[DFT-PBEsol] titanium trialuminide (TiAl3) (I4/mmm), lattice fixed to that of HfAl3: mean distance to the nearest neighbour = 2.806 Å, mean distance from the Ti site to its 12 nearest neighbours = 2.877 Å
[DFT-PBE] TiPt2NiSi4 (Pm), biaxially strained by +2.4% in the (010) plane, cell otherwise fixed: mean distance to the nearest neighbour = 2.450 Å, shortest distance from Ni to its first shell of neighbours = 2.394 Å, longest distance from Ni to its first shell of neighbours = 2.975 Å